| formula | space group | case | method | remark | result |
|---|---|---|---|---|---|
| diamond cubic Si | Fd-3m | C on Si's site next to interstitial Cr, net spin 5 μB at charge +1 and 4 μB at charge 0, in a metastable form at charge 0 | HISS | the pair isn't bound at some charges; a lower electronic state isn't ruled out; such values missed their lab check | FWHM at 0 K of the luminescence from hole capture by a centre of charge 0 0.10 eV |
| hydroxylated monoclinic HfO2(001), with 7.6 bridging OH per nm² | - | Cl atom (bonded to Hf, and to Hf of the surface) of intact adsorbed HfCl4, coverage 0.95 per nm² | HSE06 ΔSCF on r2SCAN+rVV10 geometries | its lab check passed, but had no case like this; partly dissociated, with a bond stretched by over 18% | EB(Cl 2p3/2) (adsorbate-free surface E_vac = 0, calibrated to one experimental line) 203.34 eV |
| YMg2Cu9 | P6_3/mmc, no. 194 | relaxed using the r2SCAN functional | LAK + Boltzmann transport with a constant relaxation time | the same calculation in r2SCAN missed its lab check on Hall coefficients for a constant mean free path; so anisotropic that a polycrystal's value can lie far from the mean | weak-field ordinary Hall coefficient at 295 K with the magnetic field along the a axis 2.58 ×10⁻¹⁰ m³/C; ordinary weak-field Hall coefficient at 295 K with the field along the c axis (negative for electron-like carriers) -2.47 ×10⁻¹⁰ m³/C; orientationally averaged weak-field ordinary Hall coefficient at 295 K 0.896 ×10⁻¹⁰ m³/C |
| unmodified tungsten (110) | - | ordered monolayer of the carboxylic acid C7H5F9O2 (R-COOH → RCOO* + ½ H2, R = 1H,1H,2H,2H-perfluorohexyl), Γ = 2.36 molecules nm⁻², 1/cell | r2SCAN+rVV10 on rev-vdW-DF2 geometries | not checked against measurements | surface work function prior to functionalisation 5.01 eV |
| Ru(0001) (clean surface) | - | C atom (bonded to 3 H and C; C-C 1.51 Å) of intact adsorbed (3-aminopropyl)triethoxysilane, surface concentration Γ = 0.63 nm⁻² | r2SCAN+rVV10 | - | carbon–hydrogen bond length 1.09 Å; height h above the top non-H atom of the adsorbate-free slab 6.8 Å |
| ordered Hf0.5Zr0.5O2 | Pc, no. 7 | Hf-site Ga neighboring O-site F, polar orthorhombic phase, Hf and Zr in alternate (001) planes, charge +1, spin 1/2, on the O site with 2 Hf and 1 Zr at a mean 2.11 Å, about C1 symmetry, nucleus: Zr with 7 O at 2.02 to 2.37 Å, 2.37 Å from the atom with the most spin | PBEsol on HSE06 geometries | a lower, rearranged state exists; the isotropic part lacks core polarization | ⁹¹Zr dipolar hyperfine term T (A∥ = a_iso + 2T) 0.30 MHz |
| a 2-atom In cluster on bare InP(110) | - | lowest form found, unreacted with the surface | r2SCAN+rVV10 | this method missed its lab check; the flat form isn't level | cluster binding energy per atom vs. separated adatoms on the surface (positive = bound) 0.11 eV; E_detach (one atom to an isolated adatom) 0.22 eV; Eb/n relative to isolated gas-phase atoms (positive = bound) 2.23 eV |
| Rh_i in amorphous HfAl2O5 | - | q = +3, midgap Fermi level, mean over the most stable site in each supercell | DD-PBE0 on r2SCAN geometries | not checked against measurements; a learned potential made the glass; the glass settled further in some cells | solution energy relative to a free rhodium atom -1.21 eV |
| amorphous ternary oxide containing indium and gallium in a mole ratio of 2 to 1 | - | O atom (bonded to 1 In and 2 Ga; 2.82 Å from the defect) at an O vacancy holding one H (charge +1; as H on metal; the missing O was bonded to 2 In and 1 Ga; nearest metals Ga at 1.9 Å, In at 2.3 Å, In at 2.6 Å, In at 3.2 Å and In at 3.4 Å) | DFT (r2SCAN) | such values missed their lab check; a learned potential made the glass | C_Q(¹⁷O) 4.32 MHz; ηQ 0.35 |
| zinc-blende ZnS(110) with one H2S per top-layer Zn, one third dissociated to SH + H | - | O atom (bonded to Mo; accepting an H bond from S; one of 2 alike) of intact adsorbed MoO2Cl2, surface concentration Γ = 0.82 nm⁻² | r2SCAN ΔSCF on r2SCAN+rVV10 geometries | its lab check passed, but had no case like this; the surface is metastable, as it has a lower form; less sure, as electrons probably drifted into a level that the hole pulls down | EB(O 1s) (adsorbate-free surface E_vac = 0, calibrated to one experimental line) 535.87 eV |
| hydrolysis of the Si–N bond in the silicon nitride cluster model SiF3-NHSiH3 by water in aqueous solution | - | 1 additional explicit water molecule(s), neat water, associative pathway | B3LYP-D4/C-PCM | this method missed its lab check; ωB97M-V's Si-N barriers are far below those from measured etch rates | Gibbs free energy at 25 °C of the upper point relative to the lower point (points taken from the ωB97M-V barrier) 57.1 kJ mol⁻¹ |
| hydroxylated α-Al2O3(0001), with 15.3 bridging OH per nm² | - | band of the bend of OH bonded to two Al (the higher in wavenumber of 2 such; 5 modes per cell) at the reacting site before the step O-H* + RuCp2 → O-Ru(C5H5)* + CpH, 1.4 nm² cell | rev-vdW-DF2 | such values missed their lab check in r2SCAN+rVV10 | intensity-weighted ⟨ν̃_harm⟩ 917 1/cm |
| interstitial hydrogen close to the interface of o-HfO2(100) with amorphous SiO2 | - | 0.7 Å into the amorphous SiO2 from interface 1, bonded to 1 O at charge +1, bonded to 1 Si at charge -1, Fermi level at the VBM of orthorhombic HfO2, against H2 molecules | hybrid DFT (HSE06) | one site in one model; not checked against measurements | defect formation energy E_f for q = +1 -3.89 eV; defect formation energy E_f for q = 0 3.35 eV; defect formation energy E_f for q = -1 4.30 eV |
| SiH3CH3(a) → SiH2CH3(a) + H(a) on Si-terminated t-WSi2(112) predosed to a coverage of 18.5 W atoms/nm² | - | 1.24 nm² of surface per periodic cell | optB88-vdW//rev-vdW-DF2 | the same calculation in rev-vdW-DF2 missed its lab check on clean surfaces' barriers; an adsorbed state may be short-lived; the barrier may be far too high, as the path may not begin at the reactant's lowest pose; the layer is metastable; the barrier may be far too high, as the top wasn't joined to the reactant; no saddle, as the path falls straight to the products | peak energy of the proposed pathway relative to the adsorbed products at infinite separation 1.63 eV |
| 4H-SiC(11-20), clean before adsorbing 3.7 S nm⁻² | - | reaction H2S(g) → S(surface) + H2(g), simulation cell with a 1.07 nm² cross-section parallel to the surface | r2SCAN+rVV10 | this method missed its lab check on metals | avg. reaction energy, zero to current coverage -1.54 eV |
| abstraction Ta(CH3)3Cl2(g) + GeH3(g) → Ta(CH3)3Cl(g) + GeH3Cl(g) | - | - | r2SCAN-D4//ωB97X-D3(BJ) | the same calculation in ωB97M-V missed its lab check on activation energies; a structure keeps a stray imaginary mode; strong spin-orbit coupling is left out | activation enthalpy at 298 K relative to the separated reactants on the doublet surface 35.2 kJ mol⁻¹ |